Computed values

compound	space group	functional	volume after relaxation with a machine-learning interatomic potential instead of DFT [Å3/atom]	energy of formation ΔEf from a machine-learned interatomic potential at the geometry optimized with that potential rather than DFT [eV/atom]	MLIP energy above competing phases (MLIP-relaxed structure, no DFT relaxation) [meV atom⁻¹]
Zr2NiGe2	No. 127	a learned potential, on a structure that the potential relaxed and DFT didn't	16.79	-0.726	129
RhZnAl2	No. 62	a learned potential, on a structure that the potential relaxed and DFT didn't	15.65	-0.561	74
Be2GaBS5	No. 1	a learned potential, on a structure that the potential relaxed and DFT didn't	15.90	-0.934	43
Sr7Mn5Re6O32	No. 146	a learned potential, on a structure that the potential relaxed and DFT didn't	13.71	-2.264	37